DFT results

Au5Sn in R32, vanadium atom occupying a Sn lattice site, 1 out of 4
functional: r²SCAN+D3(BJ)-ATM
DOS within ~0.4 eV of EF: 0.379 states/eV per atom
spin polarisation near the Fermi level: 22.72 %
total magnetic moment per cell: 2.602 Bohr magnetons
largest atomic spin magnetic moment: 2.470 Bohr magnetons

TaNbMoRh in F-43m, Ag atom occupying a Rh lattice site, 1 out of 8
functional: PET-OMat-S (machine-learned potential)
substitutional energy: 1.93 eV

Cs2InF5 in P4/mmm, neutral In-site vacancy, 32-site supercell, all Δμ = 0 relative to the elemental phases
functional: GGA-PBEsol
E_f: 12.85 eV

Co2GaGe2 in P-3m1, (0001) surface, 9.4 Å film
functional: HSE06 hybrid DFT
remark: doubtful: it includes the strain energy of another functional's geometry
specific surface energy: 1.31 J/m2

Cu2SO5 in C2/m, Bi substituting for Cu (4-fold site), 12.5% Bi
functional: r2SCAN meta-GGA
total magnetic moment per cell: 6 Bohr magnetons
largest atomic spin magnetic moment: 0.691 Bohr magnetons

tin ditelluride in P4_2/nmc
functional: rVV10
remark: doubtful: it relaxed to a cell whose proportions differ from the given one's by over 8%
volume: 37.3 Å^3/atom

Hf3S4Se2, V substituting for Hf in a sheet, 1 in 12
functional: GGA-PBEsol
EA: 5.68 eV

MgLa2O4(110) in Cmce, film thickness 7.5 Å
functional: LAK
remark: doubtful: it includes the strain energy of another functional's geometry
specific surface energy: 1.44 J/m2

gallium sesquisulfide in I4_1md
functional: GGA-PBEsol
heat of formation: -0.67 eV atom⁻¹
lab value: Ga2S3 (Cc): formation enthalpy = -516.3 kJ/mol (298 K)

LuSn2, (001)-oriented slab, around 8 angstroms thick, outermost lutetium swapped out for scandium
functional: r2SCAN meta-GGA
work function φ: 4.01 eV

RaSrHfSnO6 in F-43m, Bi atom occupying a Hf lattice site, 1 out of 4
functional: r2SCAN meta-GGA
calculated largest Eg near the Fermi energy: 2.732 eV
calculated E_LUMO − E_HOMO: 0.000 eV

Ca4Zn2Al(10-11) in R-3m, film thickness 8.7 Å
functional: GGA-PBEsol
DOS within ~0.2 eV of EF: 0.775 states/eV per atom

Cu4Cd2HfSnS8 in Amm2
functional: r2SCAN meta-GGA
hole effective mass (harmonic mean over directions): 0.489 m_e
alloy formation enthalpy from the I-42m parent compounds Cu2CdSnS4 and Cu2CdHfS4: 0.583 meV/atom

Ca4MgSn3 in C2/c, neutral Ca on the Sn site (next to 8 Ca and 2 Sn), 32-atom supercell
functional: HSE03
remark: doubtful
DOS within ~0.4 eV of EF: 0.181 states/eV per atom

GaBNP in C2/m, freestanding sheet, N = 5 layers
functional: rVV10
cleavage energy Ecl: 0.52 J/m2

Hf2TiGa2 in P4/mbm
functional: PBEsol+DMFT
largest long-lived d-shell local moment in the paramagnetic state: 0.628 Bohr magnetons
largest instantaneous d-shell magnetic moment: 1.699 Bohr magnetons

Co4ZnAl5(110) in P4/mmm, film thickness 8.0 Å
functional: GGA-PBEsol
calculated band-gap energy: 0.00 eV

RhB in P63/mmc, (10-10) surface, 11.6 Å film
functional: r2SCAN meta-GGA
work function φ: 4.37 eV

Au3GaAl2 in P2_1/m, neutral Ga self-interstitial, 24-atom supercell
functional: DFT-LDA
DOS within ~0.4 eV of EF: 0.238 states/eV per atom

Ti5Se4(001) in I4/m, film thickness 5.1 Å
functional: GGA-PBEsol
calculated band-gap energy: 0.00 eV

anti-CdI2-type Ti2O in P-3m1
functional: GFN1-xTB (tight binding)
DOS within ~0.4 eV of EF: 2.732 states/eV per atom

NiNbO4(001) in C2/m, film thickness 12.2 Å
functional: r2SCAN meta-GGA
specific surface energy: 0.53 J/m2

Cd3Hg2S2Te3(11-20) in R3m, film thickness 4.4 Å
functional: vdW-DF2
EA: 3.62 eV

Hf2SeTe3 in Pm, sheet, 3 layers
functional: HSE06+D3(BJ)
remark: doubtful
ionization potential: 4.97 eV